DFT results

orthorhombic Cs₃AuSn₄ (space group #59)
functional: r2SCAN
net moment: 0.00 μB/atom

tetragonal SrNiSi₃ (space group #107)
functional: r2SCAN
net moment: 0.00 μB/atom

hexagonal ZrMn₆Si₆ (space group #191)
functional: r2SCAN
net moment: 0.00 μB/atom

alpha-zinc pyrovanadate
functional: r2SCAN+rVV10
net moment: 0.00 μB/atom

Mg2CoH5 (space group P4/nmm)
functional: r2SCAN
net moment: 0.00 μB/atom

monoclinic Mg₂CdS₃ (space group #9)
functional: r2SCAN+rVV10
net moment: 0.00 μB/atom

tetragonal ordered BeTe₀.₆Se₀.₄ (space group #119)
functional: r2SCAN+rVV10
net moment: 0.00 μB/atom

kesterite Ag₂ZnGeS₄
functional: HSEsol
net moment: 0.00 μB/atom

orthorhombic calcium selenate (CaSeO₄) (space group #60)
functional: r2SCAN
net moment: 0.00 μB/atom

cubic Fe₁₁Co₅ (space group #221)
functional: r2SCAN
net moment: 2.40 μB/atom

orthorhombic Sr₂Pd₃As₃ (space group #71)
functional: r2SCAN
net moment: 0.00 μB/atom

double perovskite La₂MgSnO₆
functional: PBE0
net moment: 0.00 μB/atom